third transition state in the aqueous cleavage of the Si-H bond of Si(SiH3)2(OH)-H (a cluster model of silicon) by water (helped by H3PO4), 3 further explicit waters, etchant at 1 mol/L, associative path; at this point: Si-H breaks and H transfer
functional: ωB97M-V/SMD//B3LYP-D4
Wiberg bond index (WBI) for the Si-H bond to the departing group: 0.39
intrinsic atomic orbital partial charge on the central silicon atom: 0.94 e
IAO partial charge of the leaving hydrogen atom: -0.31 e

glassy GeO<sub>2</sub>, reaction Ge-O + HCl → Ge-Cl + H-O of one molecule with one Ge-O bond, single representative site in the absence of the molecule, bond length 1.74 Å, bond angle 127° at O, nearest neighbors 4 O for the attacked Ge and 2 Ge for the leaving O
functional: r2SCAN+rVV10
remark: a learned potential made the glass
Bader effective charge of the Ge being attacked: 2.51 e
q<sub>Bader</sub>(leaving O): -1.25 e

gaseous MoCl4(PMe3)2, name: tetrachlorobis(trimethylphosphine)molybdenum
functional: binary-encounter-Bethe (BEB) theory on G0W0 levels//ωB97X-D3(BJ)
remark: not checked against measurements
maximum total electron ionization cross section σ<sub>max</sub>: 48.7 Å²
peak position of the electron-impact ionization cross section: 66 eV

reaction [Co(CH<sub>2</sub>N<sub>5</sub>)(H<sub>2</sub>O)<sub>5</sub>]²⁺ ⇌ [Co(CH<sub>2</sub>N<sub>5</sub>)(OH)(H<sub>2</sub>O)<sub>4</sub>]⁺ + H⁺ in aqueous solution, ligand, in any protonation state: 5-aminotetrazolate
functional: ωB97M-V/SMD//B3LYP-D4 with 12 explicit outer waters
remark: this method missed its lab check; the method's mean absolute error on like measurements is 1.6 log units; a ligand is largely a radical, so the oxidation state is only formal
−log₁₀ K<sub>a</sub> (T = 25 °C): 6.2
standard Gibbs free energy of reaction at 25 °C: 35.2 kJ/mol

gas-phase abstraction NbH3Cp2 + NH2 → NbH2Cp2 + NH3
functional: transition-state theory with Eckart tunneling on r2SCAN-D4//ωB97X-D3(BJ)
remark: not checked against measurements; overstated, as the saddle lies below the reactants
common logarithm of the high-pressure limiting rate coefficient in cm³ molecule⁻¹ s⁻¹ at 100 °C: -10.6
common logarithm of the high-pressure limiting rate coefficient in cm³ molecule⁻¹ s⁻¹ at 200 °C: -11.0
common logarithm of the high-pressure limiting rate coefficient in cm³ molecule⁻¹ s⁻¹ at 300 °C: -11.2
common logarithm of the high-pressure limiting rate coefficient in cm³ molecule⁻¹ s⁻¹ at 400 °C: -11.4

reaction Ni(tmeda)Cl2* → NiCl2* + tmeda* on Ni/Si-terminated NiSi(111) precovered with 2.6 Si per nm², 1.54 nm² cell, tmeda: tetramethylethylenediamine
functional: rev-vdW-DF2
remark: this method missed its lab check on clean surfaces' barriers; the saddle has no imaginary mode on a rigid slab; the surface itself rearranges; the clean surface's value is doubtful; DFT didn't follow the whole path; further bonds break past the saddle; it binds differently on the clean surface
difference in gas-referenced transition-state energy between the covered and clean surfaces (covered − clean): 0.62 eV

beta-Si<sub>3</sub>N<sub>4</sub> (0001) surface bearing 6.0 NH<sub>2</sub> and 6.0 NH per nm², etch step (*N)2(*NH)Si(NH2) + HF(g) → (*N)(*NH)SiF(NH2) + *NH (HF breaking the Si-N back bond (to *N)), 1.50 nm^2 surface supercell
functional: rev-vdW-DF2//r2SCAN+rVV10
remark: not checked against measurements
E(product) − E(separated reactants): 0.06 eV
reaction energy from the separated reactants to the product, at the best site found: -0.27 eV

single In atom adsorbed on Re(0001)
functional: transition-state theory on r2SCAN+rVV10
remark: this method missed its lab check on barriers; only a scale, as the barrier is under 3 kT
rate constant k<sub>hop</sub>(250 °C) per path, easiest direction: 1.2e+11 s⁻¹
rate constant k<sub>hop</sub>(400 °C) per path, easiest direction: 2.1e+11 s⁻¹

amorphous Ga-Zn oxide (Ga:Zn = 1:2), Zn atom (bonded to 3 O; to 4 O without the defect; 1.93 Å from the defect) at an O vacancy holding one H (charge -1; as H on metal; the missing O was bonded to 1 Ga and 3 Zn; nearest metals Zn at 1.7 Å, Ga at 1.9 Å, Zn at 1.9 Å, Zn at 2.0 Å and Zn at 3.5 Å)
functional: HSE06 on r2SCAN geometries
remark: such values missed their lab check; a learned potential made the glass; it may ionize in a larger cell; metals trap two of the electrons, and in HSE06 such forms are almost never as stable as charge +1; the sign means little, as η is near 1
nuclear quadrupole coupling constant C_Q of ⁶⁷Zn: -16.3 MHz

Ru–ring bond cleavage in Ru(cyclo[CH<sub>2</sub>CHCHCHCHCH])(C<sub>6</sub>H<sub>6</sub>)* yielding Ru(C<sub>6</sub>H<sub>6</sub>)* and cyclo[CH<sub>2</sub>CHCHCHCHCH]* on an Al/Ru-terminated RuAl(110) slab
functional: RPBE//rev-vdW-DF2
remark: an adsorbate's ring lies on the surface, and has nearly left its metal
reaction barrier measured from the adsorbed reactant: 0.26 eV

reaction H2* → 2 H* on Al/Sc-terminated Al3Sc(111) precovered with 16.4 Al per nm², cell cross-section 1.16 nm^2
functional: harmonic transition-state theory on RPBE//rev-vdW-DF2
log10 of the forward rate coefficient in s⁻¹ at 200 °C: 1.0
log10 of the forward rate coefficient in s⁻¹ at 300 °C: 2.5
log10 of the forward rate coefficient in s⁻¹ at 400 °C: 3.5
log₁₀ of the surface reaction probability per collision from the gas phase at 300 °C: -9.4

hydroxylated m-ZrO<sub>2</sub>(-111) with 4.5 bridging OH groups per nm², reaction O-H* + AlMe2Cl → O-AlMeCl* + CH4 (first ligand exchange), periodic surface cell, 1.33 nm²
functional: transition-state theory on HSE06-D3(BJ)//r2SCAN+rVV10
remark: r2SCAN+rVV10 missed its lab check on barriers; a lower path may exist
log10 of the rate constant in s⁻¹ from the adsorbed state at 100 °C: 4.3
log10 of the rate constant in s⁻¹ from the adsorbed state at 200 °C: 6.0
log10 of the rate constant in s⁻¹ from the adsorbed state at 300 °C: 7.1
log10 of the rate constant in s⁻¹ from the adsorbed state at 400 °C: 7.9